First-principles data

| Formula | System | Method | Remark | Desorption energy of the gaseous product [eV] |
|---|---|---|---|---|
| amorphous SiO$_{2}$ with a surface OH concentration of 4.1 × 10¹⁴ cm⁻² | etch step (*O)3Si(OH) + HF(g) + H2O(g) → (*O)2SiF(OH) + *OH + H2O(g) (HF breaking the Si-O back bond, with H2O as the proton's relay), at a site where one Si atom starts bonded to O at 1.60, O at 1.63, O at 1.64, O at 1.64 Å, 1.45 nm² cell | RPBE//r2SCAN+rVV10 | not checked against measurements; a better way to the gas may need less; one patch of a glass that a learned potential made; one site of one small amorphous model; the surface is metastable, as it has a lower form | 0.38 |